Computed values

Bi2O(SO4)2 (001) in P-1, terminated by O over O and O, from the bulk band edges by hybrid DFT (HSE06) => ionization potential (IP) 8.62 eV
La2GaN3 (010) in C2/c, terminated by a half-occupied layer of Ga4N2 over La2N3, from the bulk band edges by hybrid DFT (HSE06) => ionization potential (IP) 4.25 eV
ordered GaAs0.75P0.25 (110) in P-43m, terminated by Ga2As2 over Ga2AsP, from the bulk band edges by hybrid DFT (HSE06) => ionization potential (IP) 5.38 eV
CaFe5O7 in Cmcm, (110) surface, ending in half a plane of O over half a plane of Fe, half a plane of O and 2 O, from the bulk band edges by r²SCAN+U => ionization potential (IP) 4.38 eV
Cu2HgSiTe3Se in Cm, (110) surface, ending in half a plane of Hg over Te, Cu and Te, from the bulk band edges by r²SCAN+rVV10 => ionization potential (IP) 4.65 eV
BaFe2Se3 in Pm, (100) surface, ending in Se over Ba, from the bulk band edges by hybrid DFT (HSE06) => ionization potential (IP) 5.61 eV
AgMg2AlTe4 (110) in I-42m, terminated by Te over 2 Mg, from the bulk band edges by r²SCAN+rVV10 => ionization potential (IP) 5.77 eV
rhombohedral GaF3 (11-20), terminated by a half-occupied layer of F over a half-occupied layer of F and F, from the bulk band edges by hybrid DFT (HSE06) => ionization potential (IP) 13.56 eV
C3H12Li2N6O7S in C2/c, (100) surface, ending in H over HON, from the bulk band edges by r²SCAN+rVV10 => ionization potential (IP) 6.19 eV
ordered Cd0.5Zn0.5Se (100) in Pmn2_1, terminated by CdZnSe2 over CdZnSe2, from the bulk band edges by hybrid DFT (HSE06) => ionization potential (IP) 6.11 eV
BaSrLaBiO6 (001) in P-1, terminated by O over BaSr, O and 2 O, from the bulk band edges by hybrid DFT (HSE06) => ionization potential (IP) 5.10 eV
Rb4CaBr6 (10-11) in R-3c, terminated by Br over 2 Rb, from the bulk band edges by hybrid DFT (HSE06) => ionization potential (IP) 6.45 eV
Cs2PdBi2 (010) in Cmcm, terminated by Cs over Cs and 2 Bi, from the bulk band edges by hybrid DFT (HSE06) => ionization potential (IP) 2.66 eV
Cu2CdSiTeS3 (110) in Cm, terminated by a half-occupied layer of Cd over S, from the bulk band edges by DFT (r2SCAN) => ionization potential (IP) 5.22 eV
NaY(PO4)F (001) in C2/m, terminated by a half-occupied layer of Na2O2 over PO, from the bulk band edges by DFT (r2SCAN) => ionization potential (IP) 6.92 eV
CuSi2P3 (110) in Cc, terminated by P over Si and P, from the bulk band edges by hybrid DFT (HSE06) => ionization potential (IP) 5.70 eV
CuAu-ordered GaAs0.5P0.5 (112), terminated by Ga2AsP over Ga2AsP, from the bulk band edges by hybrid DFT (HSE06) => ionization potential (IP) 5.48 eV
MgFe2O4 (100) in Cmcm, terminated by MgFe2O4 over MgFe2O4, from the bulk band edges by r²SCAN+U => ionization potential (IP) 6.10 eV
monoclinic Na3VF6 (001), terminated by Na over F, from the bulk band edges by r²SCAN+U => ionization potential (IP) 4.45 eV
Er6CoBr10 (010) in P-1, terminated by Br over Br and Er, from the bulk band edges by r²SCAN+rVV10 (remark: 4f levels left out) => ionization potential (IP) 4.05 eV
LaB3O6 in C2/c, (10-1) surface, ending in 2 O over B, from the bulk band edges by DFT (r2SCAN) => ionization potential (IP) 6.88 eV
brannerite-type CuV2O6 in C2/m, (010) surface, ending in CuV2O6 over CuV2O6, from the bulk band edges by hybrid DFT (HSE06) => ionization potential (IP) 8.25 eV
CuSeO4·5H2O (001) in P-1, terminated by a half-occupied layer of Cu over O, from the bulk band edges by hybrid DFT (HSE06) => ionization potential (IP) 8.14 eV
wolframite NiWO4 (110), terminated by O over O, from the bulk band edges by r²SCAN+U => ionization potential (IP) 8.52 eV
IO2F (101) in P2_12_12_1, terminated by F over O, from the bulk band edges by hybrid DFT (HSE06) => ionization potential (IP) 8.35 eV
Ca2Sb2O2Se3 (001) in C2/m, terminated by a half-occupied layer of Se over Sb, from the bulk band edges by DFT (r2SCAN) => ionization potential (IP) 4.58 eV
BaGaAlTe4 (210) in P4/nbm, terminated by BaTe (out of BaGaAlTe2) over Te, GaAlTe (out of BaGaAlTe2) and Te, from the bulk band edges by hybrid DFT (HSE06) => ionization potential (IP) 4.66 eV
Pr3WO6(BO3) in P6_3, (11-20) facet, terminated by Pr over Pr and 2 O, from the bulk band edges by DFT (r2SCAN) (remark: 4f levels left out) => ionization potential (IP) 5.29 eV
6H-ZnS (10-10) in P6_3mc, terminated by a half-occupied layer of ZnS over ZnS, from the bulk band edges by hybrid DFT (HSE06) => ionization potential (IP) 6.84 eV; vs expt.: ZnS (phase not stated): ionisation energy = 7.5 eV (photothreshold)
BaMg2(PO4)2 (01-12) in R-3, terminated by O over Mg, O and O, from the bulk band edges by DFT (r2SCAN) => ionization potential (IP) 6.60 eV
double perovskite Ba2YSbO6 in Fm-3m, (110) surface, ending in 2 O over Ba2YSbO2, from the bulk band edges by DFT (r2SCAN) => ionization potential (IP) 6.02 eV
NaH3Se2O6 (10-1) in P2_1/c, terminated by H (out of HO) over O, O (out of HO), O, NaHSe2, O and HO, from the bulk band edges by DFT (r2SCAN) => ionization potential (IP) 7.35 eV